{"compound": "CsKAg2F6", "space_group": "I422", "method": "LAK", "remark": "doubtful: it includes the strain energy of another functional's geometry", "mixing energy relative to CsAgF₃ and KAgF₃ in the I4/mcm structure [meV/atom]": 5.586}